Mn2PdAl3 intermetallic in No. 123, no spin by DFT-LDA (remark: doubtful: it includes the strain energy of another functional's geometry) => energy relative to the ferromagnetic start 49.57 meV per Mn atom
rubidium osmium bromide RbOsBr6 in No. 166, at 1 GPa by GAM => volume 35.1 Å³/atom